Computed values

AuV2O6 (C2/c, no. 15) by HSE06 -> calculated least direct gap 1.40 eV, calculated band gap with spin-orbit coupling 1.36 eV
Rb2AsH (Cmcm, no. 63) by HSE06 -> calculated least direct gap 1.64 eV, calculated band gap with spin-orbit coupling 1.64 eV
Ba2MgMo4O10(SeO3)4 (P1, no. 1) by HSE06 -> calculated least direct gap 2.22 eV
Ca2TiO4 (I4/mmm, no. 139) by HSE06 -> calculated least direct gap 3.76 eV, calculated band gap with spin-orbit coupling 3.44 eV
BaTeS2 (Imm2) by HSE06 -> calculated least direct gap 1.86 eV, calculated band gap with spin-orbit coupling 1.64 eV, calculated least direct gap with spin-orbit coupling 1.89 eV
BiCrF6 (R-3, no. 148) by HSE06 -> calculated least direct gap 5.26 eV, calculated band gap with spin-orbit coupling 4.54 eV
Sr8Bi4OF2 (I4/mmm, no. 139) by r2SCAN+rVV10 -> calculated least direct gap 1.24 eV, calculated band gap with spin-orbit coupling 0.73 eV
C12H8CuN4S2 (C2/c, no. 15) by r2SCAN+rVV10 -> calculated least direct gap 1.41 eV
K2TeSe4 (C2/m) by HSE06 -> calculated least direct gap 1.64 eV, calculated band gap with spin-orbit coupling 1.44 eV, calculated least direct gap with spin-orbit coupling 1.62 eV
Nb3OBr7 (P3m1, no. 156) by HSE06 -> calculated least direct gap 1.55 eV, calculated band gap with spin-orbit coupling 1.53 eV
Cs2BaU2O7 (I4/mmm, no. 139) by HSE06 -> calculated least direct gap 3.75 eV
Rb4EuBr6 (R-3c, no. 167) by HSE06 -> calculated least direct gap 3.07 eV